Computed values

According to HISS, non-defect Si-O bond near the interface of a-SiO₂ covered by a-HfO₂ (1.3 Å into the amorphous SiO2 from interface 1, total charge 0, reaction: among the atoms of Si-O + HCl, a step that breaks Cl-H and forms O-H and Si-Cl) (remark: one path at one site in one model; a more direct path may be much lower; the climb out of an intermediate well exceeds this barrier; more than one step, with one saddle converged; not checked against measurements) has an activation energy of the reverse reaction of 0.18 eV.
According to binary-encounter-Bethe (BEB) theory on G0W0 levels//ωB97X-D3(BJ), gaseous Sn(dmae)2 (name: bis(2-dimethylaminoethoxo)tin) (remark: not checked against measurements) has a position of the maximum in the electron ionisation cross-section of 74 eV.
According to RPBE//r²SCAN+rVV10, the reaction Mg(acnac)* + F* → Mg vacancy + MgF(acnac)(g) (acnac = 4-iminopent-2-en-2-olate) at a top Mg atom (originally bonded to 5 F) on MgF₂(110) surface (cell area 1.58 nm²) (remark: not checked against measurements) has an energy cost of releasing the etch product from the surface into the gas phase of 3.26 eV.
According to DLPNO-CCSD(T)/CBS//B3LYP-D4 plus ωB97M-V/SMD solvation, the aqueous cleavage of the Si-Si bond of SiH₃-SiH₃ (a cluster model of silicon) by F⁻ (1 explicit waters beyond the reactants, c(etchant) = 1 mol/L, associative) (remark: this method missed its lab check; with so few waters the separated reactants lie too high, so the etchant seems too reactive) has a Gibbs free energy of the reactant complex relative to the separated reactants at 25 °C of 25.2 kJ mol⁻¹, a free-energy difference at 25 °C (first intermediate, an adduct, minus separated reactants) of 19.4 kJ mol⁻¹, a free energy of intermediate 2, with the bond cleaved and a new group on the centre, relative to the isolated reactants at 25 °C of 42.6 kJ mol⁻¹, a free energy of the third intermediate, with the bond cleaved and a new group attached to the centre, with respect to the isolated reactants at 25 °C of 42.9 kJ mol⁻¹, a G(TS4) − G(separated reactants) for H transfer at 25 °C of 49.7 kJ mol⁻¹ and a ΔG of the product complex vs. separated reactants (25 °C) of -64.9 kJ mol⁻¹.
According to B3LYP-D4/C-PCM, the aqueous cleavage of the Ti-O bond of Ti(OSiH3)2(OH)-OSiH3 (a cluster model of a silicate of Ti) by HF2⁻ (3 further explicit waters, etchant at 1 mol/L, a path on which the metal first binds the new group) (remark: this method missed its lab check; rough, as its top isn't a saddle; the metal has fewer neighbors than in many solids, so may react far more easily than its film; the metal may hold too few waters; ωB97M-V's barriers on metals are below measured ones; forms with a further bridge, which can be much lower, were left out) has a G(top) − G(bottom) at 25 °C for the two points that set the ωB97M-V barrier of 32.9 kJ mol⁻¹.
According to PBE0-D3(BJ) on r²SCAN+rVV10 geometries, the reaction Mg-O + HF → Mg-F + H-O of one molecule with one Mg-O bond in amorphous MgAl2O4 (at one 1.96 Å bond picked for a low transition state, with the attacked Mg bonded to 5 O, and the leaving O to 2 Al and 1 Mg at angles of 109° and 133° to the bond) (remark: a learned potential made the glass) has a calculated HOMO–LUMO gap at Γ of the initial molecule-free cell of 6.06 eV and a calculated reactant-state energy gap of the cell at the Gamma point (molecule alongside) of 6.17 eV.
According to DFT (r2SCAN), an O atom (bonded to 1 In and 3 Zn; 1.68 Å from the defect) at an O vacancy holding two H (charge +2; as one H on metal and a hydroxyl; the missing O was bonded to 1 In and 3 Zn; nearest metals Zn at 1.9 Å, Zn at 2.0 Å, In at 2.2 Å, Zn at 2.2 Å and Zn at 2.8 Å) in amorphous indium-zinc oxide (1:2 In:Zn) (remark: such values missed their lab check; a learned potential made the glass) has a C_Q(¹⁷O) of -1.80 MHz and an electric field gradient asymmetry parameter of 0.59.
At the level of a mean-field microkinetic model on rev-vdW-DF2 (worse than guessing on published processes), thermal ALD of Ru on Ru(10-11) from Ru(acac)3, then O3, then H2 (doses: 10 Pa for 2 s then 100 Pa for 10 s then 100 Pa for 10 s, with 5 s purges, acac: acetylacetonate) (remark: this model missed its lab check; the precursor already loosens a ligand as it lands; the model has no sink for the precursor's carbon, so any that stays limits growth; saturation is unsure, as dense layers rebuild the surface; self-limited growth) shows a net Ru deposition per ALD cycle at 200 °C of 1.1 atoms/nm², a net Ru deposition per ALD cycle at 300 °C of 1.5 atoms/nm² and a net Ru deposition per ALD cycle at 400 °C of 1.7 atoms/nm².
According to DFT (r2SCAN), an In atom (with a share of the trapped electrons; neighbours O at 2.10, 2.13 and 2.24 Å; nearest metal In at 3.11 Å; 2.22 Å from the defect) at interstitial H (charge -1; as a hydroxyl; nearest metals In at 2.2 Å, Zn at 2.3 Å, Zn at 2.3 Å, Zn at 2.5 Å and Zn at 2.8 Å) in amorphous In-Zn oxide (In:Zn = 1:1) (remark: not checked against measurements; a learned potential made the glass; it may ionize in a larger cell; metals trap two of the electrons, and in HSE06 such forms are almost never as stable as charge +1; without the cell's charged background, about 0.2 eV higher per unit of positive charge; with the core hole its sign may differ) has a ΔEB(In 1s, initial state) with respect to the pristine-film In average of 0.26 eV and an initial-state chemical shift of the In 1s XPS binding energy from the same atom's defect-free value of 0.05 eV.
At the r²SCAN+rVV10//rev-vdW-DF2 level, the reaction SiF* → F* + Si* on Si-terminated tetragonal WSi2(112) precovered with 16.9 Si per nm² (1.24 nm² cell) (remark: the same calculation in rev-vdW-DF2 missed its lab check on clean surfaces' barriers; the surface itself rearranges; the layer rearranges into a lower form than its reference; the layer has a lower arrangement that the search missed; counts from the reactant's rearranged layer) shows a barrier height from the adsorbed reactant to the transition state of 1.72 eV.
According to hybrid DFT (HSE06), an Au_C center in cubic diamond (C) (spin magnetic moments of 1 and 2 μB in charge states +2 and +1, respectively) (remark: the spin is unsure) has a mass-weighted lattice relaxation ΔQ between the +2 and +1 charge states of 1.41 amu^½ Å and a maximum ionic displacement between the +2 and +1 charge states of 0.09 Å.
At the DFT (r2SCAN) level, the W-O pair (W on Mo's site and interstitial O) in Mo [Im-3m] (108-site supercell) shows a distance between the tungsten and oxygen atoms in the most energetically favorable arrangement found of 4.85 Å.